With DFT (r2SCAN), we obtain for Ti3Ag7C2 (P-3m1) a phonon-limited resistivity at 300 K along the best direction of 6.81 μΩ cm, a ratio of the highest to the lowest resistivity by direction of 4.21, a phonon-limited resistivity at 77 K by Ziman's formula in r2SCAN of 1.39 μΩ cm, a rise of the phonon-limited resistivity with temperature at 300 K in r2SCAN of 0.395 % per K, a Drude lifetime of the electrons at 300 K in r2SCAN of 26.2 fs and a plasma energy in r2SCAN of 4.52 eV.

With DFT (PBEsol), we obtain for tetragonal Dy2MgGe2 (P4/mbm, #127) a phonon-limited resistivity at 300 K along the best direction of 31.27 μΩ cm, a ratio of the highest to the lowest resistivity by direction of 1.52, a phonon-limited resistivity at 77 K by Ziman's formula of 6.64 μΩ cm, a rise of the phonon-limited resistivity with temperature at 300 K of 0.358 % per K, a Drude lifetime of the electrons at 300 K of 16.2 fs and a plasma energy in PBEsol of 2.73 eV.

With DFT (PBEsol), we obtain for tetragonal Ba5Nb2O9 (I4/mmm, #139) a phonon-limited resistivity at 300 K along the best direction of 16.48 μΩ cm, a ratio of the highest to the lowest resistivity by direction of 319.40, a phonon-limited resistivity at 77 K by Ziman's formula of 2.41 μΩ cm, a rise of the phonon-limited resistivity with temperature at 300 K of 0.439 % per K, a Drude lifetime of the electrons at 300 K of 24.3 fs and a plasma energy in PBEsol of 2.86 eV.

Calculations on tetragonal Nb2GeSi2As (P4mm, #99) (spin-orbit: if heavy) with DFT (r2SCAN) yield a phonon-limited resistivity at 300 K along the best direction of 18.07 μΩ cm, a ratio of the highest to the lowest resistivity by direction of 3.52, a phonon-limited resistivity at 77 K by Ziman's formula in r2SCAN, with any correction for spin-orbit coupling of 2.50 μΩ cm, a rise of the phonon-limited resistivity with temperature at 300 K in r2SCAN, with any correction for spin-orbit coupling of 0.394 % per K, a Drude lifetime of the electrons at 300 K in r2SCAN, with any correction for spin-orbit coupling of 19.4 fs and a plasma energy in r2SCAN, with any correction for spin-orbit coupling of 3.26 eV.

With DFT (PBEsol), we obtain for V2Fe6Co (I4/mmm) a phonon-limited resistivity at 300 K along the best direction of 18.99 μΩ cm, a mean spin polarisation of a current that phonons alone scatter of 40 %, a size of the mean spin polarisation of a current that phonons alone scatter of 40 % and a largest spin polarisation along any direction of a current that phonons alone scatter of 47 %.

With DFT (PBEsol), we obtain for tetragonal Pt4HgZn3 (P4/mmm, #123) a phonon-limited resistivity at 300 K along the best direction of 3.05 μΩ cm, a ratio of the highest to the lowest resistivity by direction of 1.50, a phonon-limited resistivity at 77 K by Ziman's formula of 0.78 μΩ cm, a rise of the phonon-limited resistivity with temperature at 300 K of 0.347 % per K, a Drude lifetime of the electrons at 300 K of 25.8 fs and a plasma energy in PBEsol of 6.96 eV.

Calculations on Zr3GeC (Cmcm) (spin-orbit: if heavy) with DFT (r2SCAN) yield a phonon-limited resistivity at 300 K along the best direction of 18.26 μΩ cm, a ratio of the highest to the lowest resistivity by direction of 2.75, a phonon-limited resistivity at 77 K by Ziman's formula in r2SCAN, with any correction for spin-orbit coupling of 3.93 μΩ cm, a rise of the phonon-limited resistivity with temperature at 300 K in r2SCAN, with any correction for spin-orbit coupling of 0.388 % per K, a Drude lifetime of the electrons at 300 K in r2SCAN, with any correction for spin-orbit coupling of 10.8 fs and a plasma energy in r2SCAN, with any correction for spin-orbit coupling of 3.83 eV.

Calculations on rhombohedral Tb4ZrAl15 (R-3m, #166) with DFT (r2SCAN) yield a phonon-limited resistivity at 300 K along the best direction of 21.24 μΩ cm.

Calculations on tetragonal Sc2GaAl5 (P4/mmm, #123) with DFT (PBEsol) yield a phonon-limited resistivity at 300 K along the best direction of 7.68 μΩ cm, a ratio of the highest to the lowest resistivity by direction of 1.01, a phonon-limited resistivity at 77 K by Ziman's formula of 0.69 μΩ cm, a rise of the phonon-limited resistivity with temperature at 300 K of 0.400 % per K, a Drude lifetime of the electrons at 300 K of 19.6 fs and a plasma energy in PBEsol of 5.70 eV.

Calculations on monoclinic Rh8ZnGeSi2 (Pm, #6) with DFT (PBEsol) yield a phonon-limited resistivity at 300 K along the best direction of 43.94 μΩ cm, a ratio of the highest to the lowest resistivity by direction of 1.32, a phonon-limited resistivity at 77 K by Ziman's formula of 7.32 μΩ cm, a rise of the phonon-limited resistivity with temperature at 300 K of 0.366 % per K, a Drude lifetime of the electrons at 300 K of 13.5 fs and a plasma energy in PBEsol of 2.73 eV.

Calculations on CsPt9CuSiAs2 (Amm2) with DFT (r2SCAN) yield a phonon-limited resistivity at 300 K along the best direction of 41.67 μΩ cm.

Calculations on tetragonal BaRhSiH (P4/nmm, #129) (spin-orbit: if heavy) with DFT (r2SCAN) yield a phonon-limited resistivity at 300 K along the best direction of 52.88 μΩ cm, a ratio of the highest to the lowest resistivity by direction of 1.32, a phonon-limited resistivity at 77 K by Ziman's formula in r2SCAN, with any correction for spin-orbit coupling of 7.89 μΩ cm, a rise of the phonon-limited resistivity with temperature at 300 K in r2SCAN, with any correction for spin-orbit coupling of 0.395 % per K, a Drude lifetime of the electrons at 300 K in r2SCAN, with any correction for spin-orbit coupling of 22.4 fs and a plasma energy in r2SCAN, with any correction for spin-orbit coupling of 1.95 eV.